HfPt3S8 [P-3m1] was studied in rVV10 (remark: without LO-TO splitting), where its top zone-centre optical mode equals 322 cm⁻¹.